Simulation summary

When a surface O atom (bonded to 2 Hf, and to Ta of the adsorbate; 0.1 Å below the adsorbate-free surface's top heavy atom) beside the adsorbed product of the step O-H* + Ta(NMe2)5 → O-Ta(NMe2)4* + HNMe2 on hydroxylated (001) face of monoclinic-phase HfO2 bearing 7.6 bridging OH groups per square nanometer (at a coverage of 0.95/nm²) is calculated with r2SCAN+rVV10 (remark: the product may have lower forms), the O–Hf bond length is 2.06 Å and the substrate–adsorbate bond distance d(O–Ta) is 2.05 Å.